Crystal & Symmetry & System & measured & Functional & Remark & Result \\
\hline
F$_6$RaRb & Pm$\bar{3}$, No. 200 & - & - & HSE06 & doubtful: the cells may differ in a second way, such as a distortion that only some of them made, so their differences needn't come from the stated change & DOS near E$_F$ (about ±0.4 eV) 0.757 states/eV per atom \\
Ba$_4$NiPt & C2/m, No. 12 & at the lattice parameters of Ba$_4$PtPd & - & r2SCAN+rVV10 & - & DOS near E$_F$ (about ±0.2 eV) 0.502 states/eV per atom \\
CaCuRuSi$_2$ & I$\bar{4}$m2, No. 119 & (001) biaxial strain, ε = -1.5% & - & OFR2 & - & V/N 15.9 Å³/atom \\
Pb$_3$SnTe$_4$ & C2/m, No. 12 & under biaxial strain of +1% in the (001) plane, other dimensions fixed & - & CHGNet 0.3.0 (machine-learned potential) & - & energy difference ΔE with respect to the unstrained lattice 1.564 meV atom⁻¹; average in-plane stress (tensile positive) 0.696 GPa \\
Al$_2$Cr$_5$Ti & P$\bar{4}$m2, No. 115 & - & - & PET-OMat-S (machine-learned potential) & - & G$_{Hill}$ 75.95 GPa; E$_{Hill}$ 191.9 GPa; elastic stiffness coefficient c$_{11}$ 259.2 GPa; elastic stiffness coefficient c$_{12}$ 49.23 GPa; elastic stiffness coefficient c$_{13}$ 90.64 GPa; elastic stiffness coefficient c$_{33}$ 237.9 GPa \\
Co$_5$P$_2$Y$_2$ & P4/mmm, No. 123 & - & - & WC & - & magnetic moment per atom 0.06 μB/atom \\
H$_6$RhY & R$\bar{3}$m, No. 166 & - & - & PBEsol & - & electron effective mass 0.51 m₀ \\
M'-lutetium tantalate & - & (010) biaxial strain, ε = -0.75% & - & PBEsol & - & electron effective mass 1.81 m₀ \\
MgNi$_2$Te$_3$ & P6$_3$22, No. 182 & under biaxial strain of +1.6% in the (0001) plane, other dimensions fixed & - & HSE06 & - & theoretical band gap 0.00 eV \\
La$_4$Mg$_3$Sn & R$\bar{3}$m, No. 166 & - & - & N12-SX & - & DOS near E$_F$ (about ±0.2 eV) 0.689 states/eV per atom \\
CsGeS$_5$Ta & P$\bar{1}$, No. 2 & - & CsGeS5Ta (triclinic): band gap 1.99 eV & PBEsol & - & theoretical band gap 0.73 eV \\
fcc Ar & Fm-3m & - & band gap 14.19 eV (fcc) & vdW-DF3-opt1 & - & theoretical band gap 8.56 eV \\
Cl$_6$CuMnTl$_2$ & C2/m, No. 12 & two-up, one-down spin sequence & - & HSE12 & - & magnetic moment per atom 0.20 μB/atom \\
barium pyrophosphate & C2/m, No. 12 & - & - & PBEsol & - & hole eff. mass (directional harmonic avg.) 2.761 m₀; median energy of optical transitions 11.38 eV \\
Al$_4$CoIr$_5$ & P4/mmm, No. 123 & 10 GPa & - & PBEsol & - & volume change -3.564 % \\
N$_4$Sc$_3$Ti & P2/c, No. 13 & - & - & r2SCAN & - & avg. NN distance at the Ti site (6 neighbors) 2.161 Å \\